crystal	symmetry	system	method	calculated widest gap near the Fermi level [eV]	calculated gap between filled and empty levels [eV]	observed
fergusonite YNbO4	C2/c	-	HSE	5.138	5.138	optical gap = 4.4 eV (luminescence excitation spectrum)
delafossite YCuO<sub>2</sub>	R-3m	lanthanum incorporated on the yttrium sublattice, 1 in 7	HSE	3.910	3.910	undoped YCuO2 (phase not stated): optical gap = 3.5 eV